Calculated properties

r2SCAN + transition-state theory with r2SCAN vibrations run on HfAl3 (I4/mmm, no. 139), aluminum–hafnium divacancy, tetragonal D0_22-ordered, space group I4/mmm (No. 139) (remark: this method missed its lab check on diffusion in compounds) finished: log₁₀(Dd / cm² s⁻¹) of the defect itself at 300 °C, perpendicular to the c axis = -15.6
rev-vdW-DF2//r2SCAN+rVV10 run on C2H6 on the 2×1 reconstructed Ge(100) surface terminated by one Cl per dimer atom, associative (non-dissociative) adsorption at 0.78 nm⁻² (remark: not checked against measurements) finished: adsorption energy, defined as E(adsorbate/surface) − E(surface) − E(free adsorbate) = -0.15 eV
PBE0-D3(BJ) on r2SCAN+rVV10 geometries run on porous organosilicate glass (SiCOH) with a CH3:Si ratio of 2:3 (Si27C18O45H54 model), reaction Si-O + H2 → Si-H + H-O of one molecule with one Si-O bond, a single 1.62 Å bond, picked for its low TS energy, between the attacked Si (bound to 3 O, 1 C) and the leaving O (bound to 2 Si, bond angle 136°) (remark: not checked against measurements; the glass is a bond-switching model) finished: insertion energy of the intact molecule from the gas phase to a site beside the bond in the empty glass = -0.12 eV
RPBE//r2SCAN+rVV10 run on amorphous-phase HfF4, reaction Hf* + 4 F* + 2 NH3(g) → Hf vacancy + HfF4(NH3)2(g) at a top Hf atom (originally bonded to 6 F), 1.39 nm^2 surface supercell (remark: not checked against measurements; one site of one small amorphous model) finished: overall reaction energy, normalized per atom removed = -0.53 eV
rev-vdW-DF2//r2SCAN+rVV10 run on ScF3(100) at its fivefold site, reaction Sc* + 3 F* + Al(CH3)3(g) → Sc vacancy + ScF2(CH3)(g) + AlF(CH3)2(g) at a top Sc atom (originally bonded to 5 F), 1.62 nm² cell (remark: r2SCAN+rVV10 missed its lab check on which materials etch; the vacancy's form may be peculiar to r2SCAN+rVV10) finished: overall reaction energy, normalized per atom removed = 5.56 eV
RPBE//r2SCAN+rVV10 run on hydroxylated monoclinic HfO2(-111), with 2.3 terminal OH and 2.3 bridging OH per nm², etch step *Hf + *OH + HF(g) + H2O(g) → *Hf-F + H2O(g) + H2O(g) (HF turning OH into H2O, with H2O as the proton's relay), 1.31 nm² cell (remark: not checked against measurements) finished: E_coads of both molecules before reaction (negative if bound) = -1.18 eV, overall reaction energy, separated reactants to separated products = -0.42 eV, overall reaction energy at the most favorable site found, separated reactants to separated products = -0.71 eV, E(adsorbed products) − E(separated reactants) = -1.50 eV
rev-vdW-DF2 on r2SCAN+rVV10 geometries run on one Sr atom on free-standing monolayer 1T-SnS2 with one S vacancy in the upper face (remark: not checked against measurements; a trap on the path costs more to leave; the highest hop lies on one face, not in the crossing) finished: ΔE‡ for downward passage through the sheet, relative to the landing site on the upper face = 0.86 eV, penetration barrier from below, relative to the landing site = 1.26 eV
transition-state theory on optB88-vdW//r2SCAN+rVV10 run on amorphous Al2O3 with 7.2 OH per 100 Å² of surface, reaction O-H* + SiH2Cl2 → O-SiH2Cl* + HCl, 10 Pa gas pressure, 1.11 nm² cell (remark: r2SCAN+rVV10 missed its lab check on sticking probabilities; includes a surface proton's move; one patch of a glass that a learned potential made; other bonds change too; the saddle covers only part of the step; the slab has a lower form) finished: log10 of the net rate per site in s⁻¹ at 150 °C, for this reaction in the absence of competing ones = 4.4, log10 of the net rate per site in s⁻¹ at 250 °C, for this reaction in the absence of competing ones = 4.4, log10 of the net rate per site in s⁻¹ at 350 °C, for this reaction in the absence of competing ones = 4.3, log10 of the net rate per site in s⁻¹ at 450 °C, for this reaction in the absence of competing ones = 4.2